Calculated properties

GGA-PBEsol gives ZnCuY2P2O2 (#115) an average DOS within approximately ±0.2 eV of the Fermi level of 0.226 states/eV per atom, a Hill shear modulus of 44.13 GPa, an isotropic Young's modulus in the Voigt–Reuss–Hill (VRH) scheme of 114.0 GPa, an elastic modulus C11 of 190.0 GPa, an elastic modulus C12 of 65.94 GPa and an elastic modulus C13 of 61.20 GPa.

r²SCAN-L gives In4Cu2Ni (#166) (under biaxial strain of +3% in the (0001) plane) an average DOS within approximately ±0.2 eV of the Fermi level of 0.451 states/eV per atom and an average in-plane normal stress (+ tensile, − compressive) of 2.566 GPa.